[r²SCAN] CuGdO2 (P63/mmc, No. 194), (0001) plane strained biaxially by -2%: theoretical bandgap = 2.86 eV